With strained cells' levels (r2SCAN, without spin-orbit coupling), we obtain for In2Se3 (indium sesquiselenide) (space group C2, monoclinic) (temperature: 600, bands: hse06, carriers: electrons, doping: 19) an electron DP constant of 2.6 eV. Calculations on RbGaP2 (space group P21) (temperature: 300) with derived from AMSET without the carriers' screening of phonons (r2SCAN's bands fitted to HSE06's, with spin-orbit coupling), and from the phonons' Boltzmann equation (r2SCAN) yield a peak p-type ZT at 900 K with the lattice thermal conductivity scaled from 300 K of 0.85. With r²SCAN, we obtain for AgThNSe (space group P4/nmm) a net magnetic moment μ of 0.00 μB/atom. Calculations on CuSe2Zn (space group R3m, rhombohedral) with r²SCAN yield a polarization-dependent reflectance difference (633 nm) of 11 points, an avg. imaginary dielectric constant from band-to-band transitions (800–2500 nm) of 14.9, a mean absorption cross section per unit volume of a small sphere in water at wavelengths from 700 to 1350 nm of 31.1 μm² per μm³ and a mean absorption cross section per unit volume of a small sphere in water at wavelengths from 400 to 700 nm of 8.9 μm² per μm³. Calculations on a (10-12) slab of Hf18Li5MgN24 (space group P-3m1, trigonal) with GGA-PBEsol yield a surface energy γ of 1.54 J m-2. With r²SCAN, we obtain for IrPtSb3 (space group R-3) a net magnetic moment μ of 0.00 μB/atom. With r2SCAN+rVV10, we obtain for a (1 0 0) slab of CRu3Ta (space group Pm-3m, cubic) a work function of 4.28 eV. With r²SCAN, we obtain for a (21-31) slab of RhB (rhodium monoboride) (space group P-6m2, hexagonal) a surface energy γ of 1.84 J m-2.